Simulation summary

Within a mean-field microkinetic model on rev-vdW-DF2 (worse than guessing on published processes), rhodium thermal ALD on a Rh(100) substrate with [Rh(hfac)(CO)₂] as precursor and O₃ and H₂ as first and second co-reactants (doses: 10 Pa for 2 s then 100 Pa for 10 s then 100 Pa for 10 s, with 5 s purges, hfac: hexafluoroacetylacetonate) (remark: this model missed its lab check; the model has no sink for the precursor's carbon, so any that stays limits growth; saturation is unsure, as dense layers rebuild the surface; self-limited growth) is found to have a net growth per cycle of rhodium at a deposition temperature of 100 °C of 0.93 atoms/nm², a net growth per cycle of rhodium at a deposition temperature of 300 °C of 2.6 atoms/nm² and a net growth per cycle of rhodium at a deposition temperature of 400 °C of 2.6 atoms/nm².